Task: estimate the HISS result for Cr substituting for Fe in Li2FeBr4 [Cmmm] (1 in 4) (remark: doubtful).
Answer: calculated widest gap near the Fermi level 3.752 eV and calculated gap between filled and empty levels 3.752 eV

Q: What does SCAN+rVV10 give for the neutral point defect V_Ge (site 5 of 5) in Ge5S2Se2Te [Cm, #8] (cell size N_atoms = 30)?
A: The calculated widest gap near the Fermi level is 0.517 eV and the calculated gap between filled and empty levels is 0.000 eV.